First-principles data

Formula, System, Functional, Remark, Principal ⁷³Ge hyperfine value (smallest in size) [MHz], Principal ⁷³Ge hyperfine value (middle in size) [MHz], Principal ⁷³Ge hyperfine value (largest in size) [MHz]
diamond-cubic Ge, "Ti interstitial (Ti_i), at the measured lattice, charge +1, spin 3/2, about Td symmetry, nucleus: Ge with 4 Ge at 2.43 to 2.45 Å, 5.0 Å from the atom with the most spin, mean of 4 alike", HSE06, the isotropic part lacks core polarization, -6.32, -6.43, -6.43